DFT results

GGA-PBEsol run on CaIn3 [P63/mmc], neutral B interstitial, 24-atom cell, Ca-rich finished: formation energy E_f = 2.05 eV
GGA-PBEsol run on ordered W0.75Mo0.25Si2 [P4/mmm], neutral tungsten-site vacancy (VW) (site 1 of 2), 48-atom cell, chemical potentials of the pure elements finished: formation energy E_f = 3.64 eV
HSE run on ScRhNi4 [F-43m], neutral Sc vacancy, 24-atom cell, from the pure elements (remark: doubtful: it includes the strain energy of another functional's geometry) finished: formation energy E_f = 3.17 eV
PET-MAD-S 1.6 (machine-learned potential) run on Cs4CaF5 [I4/m], neutral calcium self-interstitial (Ca_i), 30-atom cell, chemical potentials of the pure elements finished: formation energy E_f = 2.80 eV
N12 run on Ti10VSb5 [C2], neutral antimony-site vacancy (v_Sb) (next to 8 Ti and 2 V), 32-atom cell, chemical potentials of the pure elements (remark: doubtful: it includes the strain energy of another functional's geometry) finished: formation energy E_f = 4.38 eV
r²SCAN run on Pb3Ti2SnO9 [Pmm2], neutral oxygen-site vacancy (VO) (site 3 of 6), 30-atom cell, chemical potentials of the pure elements finished: formation energy E_f = 5.40 eV
HSE run on Nb2Rh2InSb [I-42d], neutral antisite rhodium on the antimony sublattice (RhSb), 24-atom cell, chemical potentials of the pure elements (remark: doubtful: it includes the strain energy of another functional's geometry) finished: formation energy E_f = 4.26 eV
optB86b-vdW run on ZrAuGaSn [Pmmm], neutral antisite gallium on the gold sublattice (GaAu), 32-atom cell, chemical potentials of the pure elements (remark: doubtful: it includes the strain energy of another functional's geometry) finished: formation energy E_f = 0.34 eV
HSE run on Ba6Pt2Au [P-31m], neutral platinum-site vacancy (VPt), 27-atom cell, chemical potentials of the pure elements (remark: doubtful: it includes the strain energy of another functional's geometry) finished: formation energy E_f = 2.03 eV
HSE run on H8CdCuO4Cl4 [P-1], neutral oxygen-site vacancy (VO) (3-fold site), 36-atom cell, chemical potentials of the pure elements (remark: doubtful: it includes the strain energy of another functional's geometry) finished: formation energy E_f = 3.82 eV
r²SCAN run on Na2MnSnSe4 [P-4], neutral antisite sodium on the manganese sublattice (NaMn), 32-atom cell, chemical potentials of the pure elements finished: formation energy E_f = 0.57 eV
r²SCAN+rVV10+SOC run on ThPdPb [F-43m], neutral palladium-site vacancy (VPd), 24-atom cell, chemical potentials of the pure elements finished: formation energy E_f = 1.86 eV
HSE run on La3Pt4Ge4 [Immm], neutral Pt interstitial, 33-atom cell, from the pure elements (remark: doubtful: it includes the strain energy of another functional's geometry) finished: formation energy E_f = -0.38 eV
r²SCAN run on Mg2RhAl4Ge2 [C2/m], neutral Ge vacancy, 36-atom cell, from the pure elements finished: formation energy E_f = 1.84 eV
GGA-PBEsol run on Cs2AsBr5 [I4mm], neutral bromine-site vacancy (VBr) (site 2 of 2), 32-atom cell, chemical potentials of the pure elements finished: formation energy E_f = 1.77 eV
optB88-vdW run on AlSCl [P21/m], neutral chlorine-site vacancy (VCl), 48-atom cell, chemical potentials of the pure elements (remark: doubtful: it includes the strain energy of another functional's geometry) finished: formation energy E_f = 3.74 eV
PET-OMAD-S (machine-learned potential) run on Mg14ZnGa [P-6m2], neutral Mg vacancy (next to 10 Mg and 2 Zn), 48-atom cell, from the pure elements finished: formation energy E_f = 0.73 eV
GGA-PBEsol run on YTl2BiS4 [P2/m], neutral antisite sulfur on the bismuth sublattice (SBi), 32-atom cell, chemical potentials of the pure elements finished: formation energy E_f = 2.66 eV
DFT-LDA run on Ga5NPAs3 [Cm], neutral hydrogen interstitial defect (H_i), 30-atom cell, chemical potentials of the pure elements (remark: doubtful: it includes the strain energy of another functional's geometry) finished: formation energy E_f = -0.67 eV
HSE06+D3(BJ) run on Te3As4 [C2/m], neutral arsenic self-interstitial (As_i), As-rich limit, 42-atom supercell (remark: doubtful: it includes the strain energy of another functional's geometry) finished: formation energy E_f = 1.75 eV
r²SCAN+rVV10 run on ZnV2O4 [P3m1], neutral oxygen self-interstitial (O_i), 42-atom cell, chemical potentials of the pure elements (remark: doubtful: it includes the strain energy of another functional's geometry) finished: formation energy E_f = -0.09 eV
PET-OMat-S+D3(BJ) (machine-learned potential) run on YCd2BiO6 [R3], neutral bismuth-site vacancy (VBi), 40-atom cell, chemical potentials of the pure elements finished: formation energy E_f = 11.01 eV
DFT-LDA run on Cd6HgS3Te4 [R3m], neutral antisite sulfur on the tellurium sublattice (STe) (site 3 of 4), 42-atom cell, chemical potentials of the pure elements (remark: doubtful: it includes the strain energy of another functional's geometry) finished: formation energy E_f = -0.48 eV
DFT-LDA run on Ca2Ni3P4 [P-4m2], neutral Ni vacancy (site 3 of 3), 36-atom cell, from the pure elements (remark: doubtful: it includes the strain energy of another functional's geometry) finished: formation energy E_f = 1.41 eV
PET-OMat-S (machine-learned potential) run on ScGa2AlN4 [P-4m2], neutral Ga vacancy, 32-atom cell, from the pure elements (remark: doubtful: the cell, or its vacuum, may be too small for this result) finished: formation energy E_f = 6.31 eV
r²SCAN+rVV10 run on Ni2Cu7 [P-31m], neutral copper-site vacancy (VCu) (next to 10 Cu and 2 Ni), Ni-rich limit, 27-atom supercell finished: formation energy E_f = 1.37 eV
PET-MAD-S 1.6 (machine-learned potential) run on ordered Zr0.5Ti0.5Se2 [C2/m], neutral antisite titanium on the zirconium sublattice (TiZr), 36-atom cell, chemical potentials of the pure elements (remark: doubtful: it includes the strain energy of another functional's geometry) finished: formation energy E_f = 0.68 eV
GGA-PBEsol run on Zr5N5O2 [C2/m], neutral nitrogen-site vacancy (VN) (5-fold site), 36-atom cell, chemical potentials of the pure elements finished: formation energy E_f = 3.35 eV
rev-vdW-DF2 run on Cd5B3O9Cl [Cm], neutral Cd interstitial, 36-atom cell, from the pure elements (remark: doubtful: it includes the strain energy of another functional's geometry) finished: formation energy E_f = 4.01 eV
TM run on Na2H4AlO4Cl [P4/nmm], neutral aluminum-site vacancy (VAl), 48-atom cell, chemical potentials of the pure elements (remark: doubtful: it includes the strain energy of another functional's geometry) finished: formation energy E_f = 8.45 eV
r²SCAN run on SnGe13 [Cm], neutral germanium-site vacancy (VGe) (site 8 of 13), Ge-rich limit, 42-atom supercell (remark: doubtful) finished: formation energy E_f = 2.75 eV
DFT-LDA run on Sn3PtS4Se4 [P1], neutral Se vacancy (site 1 of 4), 24-atom cell, from the pure elements (remark: doubtful: it includes the strain energy of another functional's geometry) finished: formation energy E_f = 1.39 eV